Simulation summary

Formula & Space group & Case & Theory & κ$_L$ along c at room temperature (r2SCAN+U, phonon BTE) [W/m·K] \\
\hline
sodium cuprate(III) & Cmcm, no. 63 & temperature: 300 & r2SCAN+U & 16.44 \\
CuPt2GaO6 & C2/m & temperature: 300 & r2SCAN+U & 17.46 \\